First-principles data

We ran r2SCAN on a defect pair of a C interstitial and a F interstitial in elemental silicon-I (charge 0, Cs symmetry, local vibrational mode: the highest of 3) and found that its share of the mode's kinetic energy (on the defect's C) is 0.80, its share of the mode's kinetic energy (on a Si 1.65 Å from the defect's F) is 0.14, its share of the mode's kinetic energy (on a Si 1.85 Å from the defect's C) is 0.06 and its angle of the motion from a ⟨111⟩ direction (for the defect's C) is 17 degrees.
We ran r2SCAN on Ba on Hf's site next to C on O's site in monoclinic HfO2 in P21/c (charge +2, at a 3-fold site of O, C1 symmetry, local vibrational mode: the 3rd highest of 3) (remark: the structure may be metastable in r2SCAN; may lie within the host's longitudinal optical band) and found that its share of the mode's kinetic energy (on an O 1.29 Å from the defect's C) is 0.42, its share of the mode's kinetic energy (on an O 1.33 Å from the defect's C) is 0.40 and its share of the mode's kinetic energy (on the defect's C) is 0.12.